Simulation summary

We ran ωB97M-V//ωB97X-D3(BJ) on the gas-phase dissociative ionization e⁻ + SiCpH2 → SiH2 + Cp⁺ + 2 e⁻ (remark: not checked against measurements) and found that its 0 K thermochemical limit for the reaction is 10.21 eV.
When the gas-phase dissociative ionization e⁻ + HfCpF3 → HfCpF2⁺ + F + 2 e⁻ is calculated with B2GP-PLYP-D3(BJ)//ωB97X-D3(BJ) (remark: not checked against measurements), the 0 K thermochemical limit for the reaction is 13.47 eV.
When isolated W atom on a suspended pristine 1H-NbS2 monolayer is calculated with r²SCAN+rVV10 on rev-vdW-DF2 geometries (remark: not checked against measurements; noisy, as this method makes the sheet falsely magnetic), the activation energy for penetration of the sheet from the site where it lands is 2.62 eV.
We ran HSE06 (relaxed in HSE06) on one N atom replacing one O atom in amorphous In-Ga-Zn oxide (In:Ga:Zn atomic ratio 1:4:1) (O site originally coordinated by two Ga at 1.83 and 1.87 Å and one In at 2.25 Å) (remark: a learned potential made the glass; not checked against measurements, and a related check on crystals missed; one site in one model) and found that its (+1/0) thermodynamic transition level below the conduction band edge is 1.65 eV, its (0/-1) thermodynamic transition level below the conduction band edge is 0.88 eV, its (+1/-1) thermodynamic transition level above the valence band edge is 1.99 eV, its (+1/0) thermodynamic transition level above the valence band edge is 1.60 eV and its (0/-1) thermodynamic transition level above the valence band edge is 2.37 eV.
We ran RPBE//r²SCAN+rVV10 on the etch step (*Si)SiF3 + H2O(g) → *SiH + SiF3(OH)(g) (H2O breaking the last Si-Si back bond; once the site has reacted with 2 HF) on Si(111) with every top Si atom bearing a single H (A = 1.15 nm² per surface cell) (remark: not checked against measurements) and found that its adsorption energy before reaction (negative if bound) is 0.02 eV, its reaction energy from the separated reactants to the separated products is -1.63 eV, its reaction energy from the separated reactants to the adsorbed products, before desorption is -1.41 eV and its energy of the desorbed gaseous product relative to its adsorbed state is -0.22 eV.
We ran r²SCAN+rVV10 on the reaction [C2F3O2]* + Mo(CO)6 → [C2F3O2]Mo(CO)5* + CO at a full inhibitor layer of CF3COOH (bound by CF3COOH + OH* → C2O2F3* + H2O; 3.6 per nm²) on a-Al2O3 with an OH site density of 7.2 sites/nm² (slab cell with a surface area of 1.11 nm²) (remark: an unconfirmed saddle; one patch of a glass that a learned potential made; the slab has a lower form) and found that its reacting Mo-O distance at the transition state is 2.81 Å and its reacting Mo-C distance at the transition state is 2.97 Å.
When the reaction CN* → C* + N* on Si-terminated NiSi2(111) is calculated with harmonic transition-state theory on optB88-vdW//rev-vdW-DF2 (remark: the same calculation in rev-vdW-DF2 missed its lab check on barriers; the surface itself rearranges; a much lower path may exist), the lg(k_fwd/s⁻¹) at 200 °C is -17.8, the lg(k_fwd/s⁻¹) at 300 °C is -12.7 and the lg(k_fwd/s⁻¹) at 400 °C is -9.1.
We ran PBE0-D3(BJ)/SMD//B3LYP-D4 on Ge-Sn bond breaking by OH⁻(aq) in GeSn modeled as a GeF3-SnH3 cluster (3 extra explicit H2O, [etchant] = 1 M, associative pathway) (remark: this method missed its lab check; no saddle was found, so a constrained structure stands in for it) and found that its G_rel of the Ge–O bond-forming, H-transfer transition state TS1 (25 °C, zero at separated reactants) is 39.6 kJ/mol.
We ran RPBE//rev-vdW-DF2 on the NiSi(111) surface reaction SiCl3N(C(CH3)(NCH(CH3)2))(CH(CH3)2) → iPr-amd + SiCl3 (Ni/Si termination, all species adsorbed) (iPr-amd: N,N'-diisopropylacetamidinate) (remark: not checked against measurements; a lower, chelated state may have been missed) and found that its energy change of the surface reaction, each species adsorbed on its own is -1.68 eV.
When an N dangling bond (backed by two Si) near the interface of Si3N4 on Si(001) (0.1 Å into the Si from interface 2, total charge 0, reaction: N-H → bare N + H in a nearby bond) is calculated with DFT-r2SCAN (remark: one path at one site in one model; only H's modes are counted; not checked against measurements), the zero-point energy contribution to the forward reaction barrier for hydrogen (¹H) is -0.162 eV, the zero-point correction to the forward migration or reaction barrier for ²H is -0.115 eV, the ΔZPE of the reverse barrier with hydrogen is -0.039 eV, the change in reverse barrier height due to zero-point energy, D case is -0.027 eV, the ZPE correction to ΔE_rxn with ordinary hydrogen (protium) is -0.124 eV and the ΔE_ZPE (reaction, D) is -0.087 eV.
We ran r²SCAN+rVV10 on AlEt3 adsorbed on bare monoclinic HfO2(-111) (associative (non-dissociative) adsorption at 0.76 nm⁻²) (remark: not checked against measurements; counts from the monomer, though the vapour can be largely dimers) and found that its E_ads (negative for stable adsorption) is -2.72 eV.
When a single Al impurity atom in a bond-switched amorphous SiO2 network at ordinary density (defect charge +3, energetically preferred site of each cell, arithmetic mean over cells) is calculated with DFT-r2SCAN (remark: the glass is a bond-switching model), the Bader charge on the Al atom is 2.60 e and the total magnetic moment is 0 μB.
When gaseous MgH(OMe) (name: hydrido(methoxo)magnesium) is calculated with B2GP-PLYP-D3(BJ)//ωB97X-D3(BJ) (remark: not checked against measurements), the IE_v is 9.71 eV, the adiabatic ionisation energy is 9.22 eV, the electron affinity E(optimized neutral) − E(optimized anion) is 0.14 eV and the anion vertical detachment energy is 0.73 eV.
We ran optB88-vdW//r²SCAN+rVV10 on the reaction [C7H17NO2Si]H* + Ru(EtCp)2 → [C7H17NO2Si]Ru(EtCp)* + EtCpH (Ru(EtCp)2 = bis(ethylcyclopentadienyl)ruthenium) at a full inhibitor layer of (3-aminopropyl)triethoxysilane (bound by APTES + H* → SiC7H18NO2* + C2H6O; 1.4 per nm²), less one molecule per cell, on a-SiO2 with an OH site density of 4.1 sites/nm² (slab cell with a surface area of 1.45 nm²) (remark: not checked against measurements; one patch of a glass that a learned potential made; other bonds change too; the slab has a lower form) and found that its ΔE, separated reactants → adsorbed products is 0.11 eV.
When N on O's site in amorphous In-Zn oxide (In:Zn = 2:1) (at an O site originally bonded to In at 2.10 Å, In at 2.18 Å, In at 2.26 Å, In at 2.26 Å) is calculated with DD-PBE0 (remark: a learned potential made the glass; not checked against measurements, and a related check on crystals missed; one site in one model), the (+1/-1) thermodynamic transition level below the conduction band edge is 0.36 eV and the (+1/-1) thermodynamic transition level above the valence band edge is 2.16 eV.
When the gas-phase reaction Zn(SiMe3)Cl → ZnCl + SiMe3 is calculated with a collision-limit estimate on ωB97M-V//PBE0-D3(BJ) (remark: not checked against measurements), the upper limit of log10 k∞ (k∞ in s⁻¹) at 200 °C is -15.5, the upper limit of log10 k∞ (k∞ in s⁻¹) at 300 °C is -9.6 and the upper limit of log10 k∞ (k∞ in s⁻¹) at 400 °C is -5.4.
We ran DFT-r2SCAN on the Al_{Ga}-V_{Zn} complex in InGaZnO4 (P2/m, No. 10) (Ga/Zn row ordering, q = -2) and found that its Ga Bader charge (mean of 2 atoms, 4.2 Å from defect centre) is 1.92 e.
We ran scalar-relativistic r²SCAN on the H–Cd pair (neutral atoms, isolated) (lowest-energy electronic solution found, classical scattering integral over the repulsive part of the pair potential, energy as ECM) (remark: not checked against measurements) and found that its MTCS at 100 eV is 1.07 Å², its MTCS at 300 eV is 0.523 Å², its MTCS at 1000 eV is 0.192 Å² and its MTCS at 3000 eV is 0.0614 Å².
When cation-codoped polar orthorhombic ZrO2 containing Ca (3.12% of cation sites) and Mo (3.12% of cation sites) (stress-free, Zr30CaMoO64 SQS supercell, one configuration) is calculated with DFT-HSE06 (remark: not checked against measurements), the BH is 166 GPa and the modulus of rigidity (Hill average) is 93 GPa.
When a near-interface Si2O≡Si• center with added Cl in HfO2/Si(001) (0.5 Å beneath the top (001) surface of Si in contact with HfO2, interface 1) is calculated with DFT-HSE06 (remark: one site in one model; the site was built around H, so may be tight; a lower structure may be missing; the passivant also bonds to other atoms; not checked against measurements), the Cl binding energy at fixed charge state q = 0 (free-atom reference, positive = bound) is 3.80 eV, the binding energy relative to an isolated Cl atom with the Fermi level at the Si valence band maximum (positive = bound) is 3.51 eV, the Eb vs. free Cl atom (EF at Si midgap, positive if bound) is 3.80 eV and the dissociation energy to release a free Cl atom with the Fermi level at the CBM of Si (positive if bound) is 3.70 eV.
We ran optB88-vdW//rev-vdW-DF2 on the reaction Al(CH3CH(CH2)CH3)2(CH2CHCH2)* → Al(CH3CH(CH2)CH3)(CH2CHCH2)* + CH3CH(CH2)CH3* on Al/Rh-terminated RhAl(110) (remark: the same calculation in rev-vdW-DF2 missed its lab check; a bond is so stretched that an adsorbate may be little more than its pieces; no saddle was found on the path) and found that its proposed-path barrier height above the adsorbed initial state is 0.24 eV.
When the etch step (*N)2SiF2 + HF(g) + NH3(g) → (*N)SiF3 + *NH + NH3(g) (HF breaking the Si-N back bond, with NH3 as the proton's relay; once the site has reacted with 1 HF) on β-Si3N4(10-10) with 4.5 NH2 and 4.5 NH per nm² (1.32 nm² cell) is calculated with r²SCAN+rVV10 (remark: not checked against measurements; other bonds change too), the ΔE_rxn (separated reactants → separated products, most favourable site found) is -1.26 eV.
When zinc-blende-type AlN alloyed with Mg and Hf at cation fractions of 4.17% and 4.17%, respectively (stress-free, Al44Mg2Hf2N48 SQS supercell, one configuration) is calculated with HSE06 on r²SCAN+rVV10 geometries (remark: not checked against measurements), the E − Ewz is 70.6 meV per formula unit.
When an O atom (bonded to 2 In and 1 Ga; 2.82 Å from the defect) at an O vacancy (charge 0; the missing O was bonded to 3 In; nearest metals In at 1.7 Å, In at 1.8 Å, In at 2.2 Å, In at 3.2 Å and Ga at 3.6 Å) in amorphous mixed oxide of indium, gallium and zinc in the atomic proportions 3:1:1 is calculated with DFT-r2SCAN (remark: such values missed their lab check; a learned potential made the glass), the NQCC C_Q for ¹⁷O is 3.90 MHz and the ηQ is 0.74.
When Li2PdAl (F-43m, No. 216) is calculated with r²SCAN+SOC + Boltzmann transport (remark: the same calculation in r2SCAN missed its lab check), the electron mean free path λ at 295 K, from the ρλ product and the phonon-limited resistivity is 11.0 nm and the current-weighted electron mean free path at 295 K is 11.6 nm.
When the second transition state in the aqueous cleavage of the In-O bond of In(OH)F(H2O)-OIn(OH)2(H2O) (a cluster model of In2O3) by F⁻ (3 further explicit waters, etchant at 1 mol/L, a path on which the metal first binds the new group; at this point: In-O breaks) is calculated with ωB97M-V/SMD//B3LYP-D4, the Wiberg index of the scissile In–O bond to the leaving group is 0.07, the partial charge on the central In from IAO population analysis is 1.61 e and the IAO partial charge of the leaving oxygen atom is -1.00 e.
We ran HISS on O interstitial near the amorphous Al2O3/amorphous InGaZnO4 interface (5.0 Å into the amorphous Al2O3 from interface 2, bonded to 2 Al + 1 O at charge 0, bonded to 3 Al at charge -2, Fermi level at the VBM of amorphous InGaZnO4, against O2 molecules) (remark: one site in one model; not checked against measurements) and found that its ΔEf, charge state 0 is 0.60 eV and its ΔEf, charge state -2 is 5.99 eV.
We ran unimolecular rate theory on ωB97M-V//PBE0-D3(BJ) on gaseous Rh(EtCp)(cod) (10 Pa in 100 Pa of N2, cod: 1,5-cyclooctadiene) (remark: this method missed its lab check on main-group rates; faster routes may be missing; the fastest channel needs a change of spin, so may be far slower; unsure, as CCSD(T) disagrees) and found that its decadic logarithm of the maximum total rate coefficient for single-step unimolecular decomposition in s⁻¹ at 100 °C is -25.5, its decadic logarithm of the maximum total rate coefficient for single-step unimolecular decomposition in s⁻¹ at 200 °C is -15.5, its decadic logarithm of the maximum total rate coefficient for single-step unimolecular decomposition in s⁻¹ at 300 °C is -9.0, its decadic logarithm of the maximum total rate coefficient for single-step unimolecular decomposition in s⁻¹ at 400 °C is -4.4 and its temperature at which the maximum estimate of the total one-step unimolecular dissociation rate reaches 0.01 s⁻¹ is 470 °C.
When an O atom (bonded to 2 In and 1 Ga; 3.07 Å from the defect) at an O vacancy holding one H (charge +1; as H on metal; the missing O was bonded to 1 In, 1 Ga and 2 Zn; nearest metals Ga at 1.7 Å, In at 2.2 Å, Zn at 2.9 Å, Zn at 3.0 Å and Zn at 3.0 Å) in amorphous mixed oxide of indium, gallium and zinc in the atomic proportions 3:1:2 is calculated with DFT-r2SCAN (remark: not checked against measurements; a learned potential made the glass; includes a lasting rearrangement of the glass; without the cell's charged background, about 0.2 eV higher per unit of positive charge; with the core hole its sign may differ), the initial-state O 1s core-level shift (CLS) from the mean O binding energy in the defect-free film is -0.11 eV and the defect-induced initial-state shift in the O 1s binding energy of the same atom is 0.18 eV.
We ran ωB97M-V//ωB97X-D3(BJ) on the gas-phase dissociation MoO2(OiPr)⁺ → MoO(OiPr)⁺ + O (remark: not checked against measurements) and found that its 0 K dissociation energy is 5.15 eV.
When an O atom (bonded to 1 In and 3 Zn; 3.44 Å from the defect) at interstitial H (charge -1; as H on metal; nearest metals Ga at 1.6 Å, Zn at 2.0 Å, Ga at 2.6 Å, Ga at 2.9 Å and Ga at 3.0 Å) in amorphous mixed oxide of indium, gallium and zinc in the atomic proportions 1:3:2 is calculated with HSE06 on r²SCAN geometries (remark: such values missed their lab check; a learned potential made the glass; usually not the lowest form at this charge), the NQCC C_Q for ¹⁷O is -3.25 MHz.
When lone iron atom on a free-standing one-layer GaSe membrane with one missing Se atom in the top face is calculated with HSE06+rVV10 on r²SCAN+rVV10 geometries (remark: not checked against measurements; leaving the opening costs more), the energy barrier for passing through the monolayer from its lowest-energy site is 2.40 eV.